hexagonal Cs3As (P63cm, No. 185), neutral V_As center, supercell size: 24 atoms by DFT-PBEsol => density of states within about 0.4 eV of the Fermi level 0.410 states/eV per atom
tetragonal TaMnIrRh (I-4m2, No. 119), neutral V_Mn center, supercell size: 32 atoms by DFT (r2SCAN) => density of states within about 0.4 eV of the Fermi level 0.663 states/eV per atom, spin polarisation near the Fermi level -7.29 %, largest spin moment on one atom 3.742 μB